DFT results

Crystal & Space group & System & Functional & Result \\
\hline
Al$_3$Ir$_2$RhZr$_3$ & P$\bar{6}$2m, hexagonal & - & PBEsol & N(E) within ~0.2 eV of E$_F$ 0.580 states/eV per atom; Hill-averaged shear modulus G$_H$ 45.03 GPa; Hill-averaged Young's modulus 124.2 GPa; elastic modulus C$_{11}$ 247.9 GPa; elastic modulus C$_{12}$ 111.9 GPa; elastic modulus C$_{13}$ 166.0 GPa \\
GaSnTi$_4$ & P$\bar{6}$m2, hexagonal & (11$\bar{2}$0)-oriented surface, t$_{film}$ = 4.6 Å & r2SCAN & N(E) within ~0.2 eV of E$_F$ 1.386 states/eV per atom \\